zircon-type EuCrO4, (110) face, 10.3 Å film
functional: HISS
electron affinity (EA): 5.56 eV

HfSn2S3Se3, neutral Sn on the S site (next to 3 Sn) in a sheet, 27-atom cell
functional: TM
remark: doubtful
electron affinity (EA): 5.20 eV

SnPt2O6 (C2/m), sheet, 2 layers
functional: HISS+SOC
electron affinity (EA): 4.62 eV

strontium oxide SrO, (10-11) surface slab, about 15 Å thick
functional: r²SCAN
electron affinity (EA): 2.45 eV

barium magnesium silicide BaMgSi (Pnma, No. 62), (010) face, 9.5 Å film
functional: HSE06
electron affinity (EA): 2.48 eV

Mg2Cd3STe4 (R3m, No. 160), (11-20) face, 8.9 Å film
functional: LDA
electron affinity (EA): 4.03 eV

Zr2N2O (I4/mmm, No. 139), (100) face, 6.0 Å film
functional: HLE16
electron affinity (EA): 3.54 eV

Hg2Zn3S4Se (Cm, No. 8), (010) face, 5.9 Å film
functional: r²SCAN
electron affinity (EA): 4.11 eV